formula & space group & system & theory & remark & result \\
\hline
hafnon (HfSiO$_4$) & - & $\mathrm{V_{Si}}$ center, N↑ − N↓ equivalent to 1 μB at q = -1 and 2 μB at q = -2, higher-lying local minimum at q = -2 & DFT-HSE06 & one charge is never the lowest (negative U); a lower electronic state was found; such values missed their lab check & relaxation energy (charge -1, from the geometry of charge -2) 1.16 eV; Huang Rhys factor (charge -1, from the geometry of charge -2) 40; effective phonon energy (charge -1, along the -1/-2 configuration coordinate) 23 meV; relaxation energy (charge -2, from the geometry of charge -1) 1.01 eV; Huang Rhys factor (charge -2, from the geometry of charge -1) 37; effective phonon energy (charge -2, along the -1/-2 configuration coordinate) 21 meV \\
Ni(111) with adsorbed CO & - & - & detailed balance with unit sticking on r2SCAN+rVV10//rev-vdW-DF2 & the same calculation in rev-vdW-DF2 missed its lab check on binding energies & log10 of the desorption rate constant in s⁻¹ (200 °C) -4.9; log10 of the desorption rate constant in s⁻¹ (300 °C) -1.3; log10 of the desorption rate constant in s⁻¹ (400 °C) 1.2 \\
amorphous HfO2 with 6.7 OH per nm² & - & C atom (bonded to O and 2 C) of intact adsorbed hexafluoroacetylacetone (enol), coverage 0.84 per nm² & r2SCAN+rVV10 & one small patch, and a learned potential made the glass; at best metastable, as a reacted form is lower; a bond of the surface opens & bond length C-O 1.31 Å; shortest bond length C-C 1.34 Å; longest bond length C-C 1.51 Å; height above the adsorbate-free surface's top heavy atom -0.2 Å \\
alpha-AlF$_3$ (01$\bar{1}$2) slab with one surplus AlF$_3$ formula unit on the surface & - & ligand transfer F* + SiCl2(CH3)2 → Cl* + SiFCl(CH3)2, which hands Cl to the added Al atom (originally bonded to 5 F), periodic surface cell, 1.92 nm² in area & transition-state theory on HSE06-D3(BJ)//r2SCAN+rVV10 & r2SCAN+rVV10 missed its lab check on barriers; the barrier may be largely the molecule's release from another site & log10 of the rate of crossing the barrier in s⁻¹ (from the gas at 1 Torr, per free site, 150 °C) -9.2; log10 of the rate of crossing the barrier in s⁻¹ (from the gas at 1 Torr, per free site, 250 °C) -7.4; log10 of the rate of crossing the barrier in s⁻¹ (from the gas at 1 Torr, per free site, 350 °C) -6.1; log10 of the rate constant of crossing the barrier in s⁻¹ (from the adsorbed state, 150 °C) -6.8; log10 of the rate constant of crossing the barrier in s⁻¹ (from the adsorbed state, 250 °C) -3.1; log10 of the rate constant of crossing the barrier in s⁻¹ (from the adsorbed state, 350 °C) -0.5 \\
reaction W(OH)* → W* + OH* on Si-terminated tetragonal WSi$_2$(112) & - & - & RPBE//rev-vdW-DF2 & - & activation barrier from the adsorbed reactant 1.95 eV \\
w-AlN & - & $\mathrm{Mn_{i}}$ center & DFT-HSE06 & a lower state may be missing; less sure for a partly filled d or f shell; the host's gap may be too narrow; this method missed its lab check & transition level above valence band (+3/+2) 0.55 eV; transition level below conduction band (+3/+2) 5.04 eV; transition level above valence band (+2/+1) 2.73 eV; transition level below conduction band (+2/+1) 2.87 eV; transition level above valence band (+1/0) 4.64 eV; transition level below conduction band (+1/0) 0.95 eV \\
gas-phase reaction LaMeCl2 → LaCl2 + Me & - & - & PBE0-D3(BJ) & - & La-C distance to the leaving ligand in the reactant 2.421 Å; total Wiberg-Mayer bond order to the leaving ligand 0.90; relaxed force constant of the bond that breaks 133 N/m; Bader charge on the leaving ligand in the reactant -0.59 e; electronic dissociation energy to unrelaxed fragments 317 kJ/mol \\
adsorbate-free Rh(111) & - & F atom (in F3S; bonded to S; one of 3 alike) of reacted SF6 (split into F3S (on Rh) and 3 × F (on Rh)), coverage 1.01 × 10¹⁴ cm⁻² & RPBE ΔSCF on r2SCAN+rVV10 geometries & its lab check passed, but had no case like this; other products may be lower & core-level F 1s binding energy (from the Fermi level, calibrated to one measured line) 685.82 eV \\
zinc-blende AlP & F$\bar{4}$3m & $\mathrm{Sn_{P}}$ center & r2SCAN with HSE06 band edges & a charge may not be stable; this method missed its lab check & transition level above valence band (+2/+1) 0.13 eV; transition level below conduction band (+2/+1) 2.15 eV \\
a bilayer of WSSe (S-W-Se from the bottom) on MoSe2 in AbA CbC stacking & - & sites lettered from the bottom, anions in capitals, strained to a common lattice & rev-vdW-DF2 & not checked against measurements; sensitive to the choice of valence shells & energy relative to AbA BaB stacking 17.74 meV per unit cell; interlayer spacing between the facing atomic planes 3.156 Å \\
Al substituting for Ni at the coincidence interface of NiAl(110) with two sheets of graphene & - & 1 antisite per 1.04 nm² of interface, 9:20 coincidence of surface cells, twist angle 30°, in-plane strains of 0.8% and -1.2% in graphene & RPBE+D4 & the same calculation in r2SCAN missed its lab check; an idealized interface, with no sites tried inside the graphene & Rice-Wang change in the work of separation per antisite atom (negative if embrittling) (antisite atom on the NiAl fracture surface) 0.02 eV \\
Pb-doped SiGe (F-43m, 6.25% of Ge sites substituted, 1.5×10²¹ cm⁻³) & - & non-SOC calculation, ordered alloy host at its undoped r2SCAN lattice constants, periodic neutral impurity array & HSE06 on r2SCAN geometries & not checked against measurements & number of free carriers per dopant in the host's bands 0.00; computed band gap of the undoped host 1.091 eV \\
gas-phase dissociative electron attachment e⁻ + PbMe2 → PbMe⁻ + CH3 & - & - & CCSD(T)//ωB97X-D3(BJ) & not checked against measurements & thermochemical threshold energy at 0 K 1.21 eV \\
rutile TiO$_2$–ZrO$_2$ with (001) superlattice ordering & - & 1 and 1 cation planes in turn, stress-free, space group Cmc21, the ideal rutile cell's axes a ≤ b & PBEsol on r2SCAN+rVV10 geometries & not checked against measurements & mean Born effective charge of Zr along a 6.06 e; mean Born effective charge of Zr along b 6.06 e; mean Born effective charge of Zr along c 6.44 e; mean Born effective charge of Ti along a 5.44 e; mean Born effective charge of Ti along b 5.44 e; mean Born effective charge of Ti along c 5.85 e \\
ZrBr2 adsorbed on Si-terminated ZrSi2(021) (axes c < a < b) & - & - & optB88-vdW//rev-vdW-DF2 & the same calculation in rev-vdW-DF2 missed its lab check & formation energy (against Zr(s), HBr(g) and H2(g)) -4.73 eV \\
amorphous In-Ga oxide (In:Ga = 1:1) & - & O atom (bonded to 2 In and 1 Ga; 2.37 Å from the defect) at interstitial H (charge -1; as a hydroxyl; nearest metals In at 2.4 Å, Ga at 2.5 Å, In at 2.5 Å, In at 2.7 Å and Ga at 3.0 Å) & LAK on r2SCAN geometries & such values missed their lab check; a learned potential made the glass; metals trap two of the electrons, and in HSE06 such forms are almost never as stable as charge +1; includes a lasting rearrangement of the glass & quadrupole coupling C_Q of ¹⁷O 5.22 MHz \\
the reaction CH3C(C)C(CH3)CO* → CH2C(C)C(CH3)CO* + H* on Ru(10-15) & - & - & r2SCAN+rVV10//rev-vdW-DF2 & not checked against measurements & reaction energy (each species adsorbed separately) -0.66 eV \\
amorphous indium gallium zinc oxide with an atomic ratio of In:Ga:Zn = 3:2:1 & - & Zn atom (neighbours O at 1.88, 1.95, 2.01 and 2.28 Å; nearest metal Ga at 2.87 Å; 2.53 Å from the defect) at an O vacancy (charge +2; the missing O was bonded to 2 In, 1 Ga and 1 Zn; nearest metals Zn at 2.5 Å, In at 2.8 Å, Ga at 2.8 Å, In at 3.3 Å and In at 3.5 Å) & LAK on r2SCAN geometries & such values missed their lab check; a learned potential made the glass; includes a lasting rearrangement of the glass & quadrupole coupling C_Q of ⁶⁷Zn 36.6 MHz; field-gradient asymmetry η 0.49 \\
Cl on O's site in amorphous In-Ga oxide (In:Ga = 2:1) & - & Fermi level at the conduction band minimum, against ½Cl2 and ½O2 & DFT-r2SCAN & a learned potential made the glass; not checked against measurements; some sites trap no further electrons; some of its traps are shallow in r2SCAN, and may ionise in a larger cell & standard deviation over sites of the formation energy (charge -1) 0.69 eV \\
amorphous SiO$_2$ with 4.1 OH per 100 Å² of surface & - & reaction O-H* + WCl5 → O-WCl4* + HCl at a full inhibitor layer of acetic acid (bound by AcOH + OH* → C2H3O2* + H2O; 3.4 per nm²), less one molecule per cell,, 10 Pa gas pressure, 1.45 nm² cell & transition-state theory on optB88-vdW//r2SCAN+rVV10 & not checked against measurements; an unconfirmed saddle; one patch of a glass that a learned potential made; the slab has a lower form; with estimated vibrations & log10 of the net rate per site in s⁻¹, ignoring competing reactions (250 °C) -0.1; log10 of the net rate per site in s⁻¹, ignoring competing reactions (400 °C) -0.2; log10 of the net rate per site in s⁻¹, ignoring competing reactions (550 °C) -0.3 \\
polar orthorhombic (Pca21) HfO2 with V on 12.5% of the cation sites and compensating vacancies on 3.12% of the cation sites & - & stress-free, one quasi-random Hf27V4O64 cell, lowest unconstrained path found for polarization reversal in 32 formula units & r2SCAN+rVV10 & not checked against measurements & switching barrier 36.9 meV per formula unit \\
otherwise H-covered Si(001)-2×1 & - & reaction SiH2Cl2(g) → SiH2Cl* + Cl* (dissociative adsorption) at neighbouring atoms of two dimers in one row (bare Si and bare Si), 2.36 nm² cell & transition-state theory on r2SCAN+rVV10 & this method missed its lab check on barriers & log10 of the rate constant of crossing the barrier in s⁻¹ (from the adsorbed state, 800 °C) 10.3; log10 of the rate constant of crossing the barrier in s⁻¹ (from the adsorbed state, 1000 °C) 10.6 \\
the aqueous cleavage of the Si-N bond of Si(OSiH3)3-NHSiH3 (a cluster model of silicon oxynitride) by HF & - & 3 further explicit waters, etchant at 1 mol/L, associative path & ωB97M-V/SMD//B3LYP-D4 & this method missed its lab check & electronic energy of the product complex relative to the separated reactants -88.7 kJ/mol \\
the gas-phase ion-pair formation e⁻ + HfCl3(OEt) → HfCl2(OEt)⁺ + Cl⁻ + e⁻ & - & - & B2GP-PLYP-D3(BJ)//ωB97X-D3(BJ) & not checked against measurements & thermochemical threshold energy at 0 K 8.82 eV \\
Ce-substituted Pbca Hf$_{0.5}$Zr$_{0.5}$O$_2$ (antipolar orthorhombic), Ce/(all cations) = 3.12% & - & zero stress, one Zr$_{16}$Hf$_{15}$CeO$_{64}$ special quasirandom structure (SQS) & r2SCAN+rVV10 & - & effective coordination number of O 3.4; mean bond length of O 2.144 Å \\
β-ZrF$_4$(100) with one added ZrF$_4$ unit & - & reaction ZrCl2* + F* + HCl(g) → ZrCl3* + HF(g) at the added Zr atom (originally bonded to 6 F), periodic surface cell, 1.54 nm² in area & RPBE//r2SCAN+rVV10 & not checked against measurements & reaction energy of the ligand's uptake 0.31 eV \\
combined attack of HF and H$_3$O⁺ on a SiF$_3$-OSiF$_3$ cluster representing SiO$_2$ with Si–O bond rupture in aqueous medium & - & 3 additional explicit water molecules, 1 M preassociated etchant, associative pathway & LC-ωPBE-D3(BJ)/SMD//B3LYP-D4 & this method missed its lab check; in ωB97M-V/SMD it lies below a neighboring minimum, so is no barrier from that side & Gibbs energy of the first transition state relative to the separated reactants (Si-F forms and H transfer, 25 °C) 34.9 kJ/mol; Gibbs energy of the fourth transition state relative to the separated reactants (Si-O breaks, 25 °C) 32.0 kJ/mol \\
elementary step SiH$_4$* → SiH$_3$* + H* on the Si-terminated (111) surface of CoSi$_2$ at a preadsorbed Si coverage of 16.1 nm⁻² & - & slab area 1.12 × 10⁻¹⁴ cm² per cell & harmonic transition-state theory on RPBE//rev-vdW-DF2 & the reactant is unbound in this method, so this means little & log10 of the forward rate constant in s⁻¹ (200 °C) 4.1; log10 of the forward rate constant in s⁻¹ (300 °C) 5.4; log10 of the forward rate constant in s⁻¹ (400 °C) 6.2 \\
a-Ga$_2$O$_3$ & - & O atom (bonded to 3 Ga; 3.80 Å from the defect) at interstitial H (charge -1; as a hydroxyl; nearest metals Ga at 2.4 Å, Ga at 2.5 Å, Ga at 2.5 Å, Ga at 2.6 Å and Ga at 2.9 Å) & DFT-r2SCAN & such values missed their lab check; a learned potential made the glass; metals trap two of the electrons, and in HSE06 such forms are almost never as stable as charge +1 & quadrupole coupling C_Q of ¹⁷O 5.40 MHz; field-gradient asymmetry η 0.55 \\
gas-phase reaction MoCl5 + cyclo[OSiH2OSiH2OSiH2OSiH2] → Mo(OSiH2OSiH2OSiH2OSiH2Cl)Cl4 & - & second reactant: a molecular model of a siloxane ring of four Si; surface modeled: silica & ωB97X-D3(BJ) & - & Hirshfeld charge on the Mo in the product 0.75 e; Hirshfeld charge on the Si at the reaction site in the product 0.39 e \\
Ge & Fd$\bar{3}$m & substitutional Sb on the Ge site at the (111) intrinsic stacking fault, charge state +1 & HSE06 on r2SCAN geometries (VASP) & not checked against measurements & segregation energy (on the site nearest the fault plane, negative if bound) -0.059 eV \\
tetragonal perovskite BaTiO$_3$ & - & $\mathrm{Ga_{Ba}}$ center & DFT-HSE06 & the perfect host is probably unstable at 0 K; this method missed its lab check & highest stable charge 1 e; lowest stable charge -1 e \\